With optB88-vdW//rev-vdW-DF2, we obtain for the reaction CH3N* → CH2N* + H* on Si-terminated NbSi2(10-12) (remark: the same calculation in rev-vdW-DF2 missed its lab check; the surface itself rearranges) an ETS − EIS, with the adsorbed reactant as initial state of 0.96 eV.
Calculations on C6H6* dissociation to cyclo[CCHCHCHCHCH]* and H* over Mo(110) with rev-vdW-DF2 (remark: this method missed its lab check) yield an ETS − EIS, with the adsorbed reactant as initial state of 0.86 eV and a transition-state level on the energy profile, with the gas-phase reactant as zero of -1.65 eV.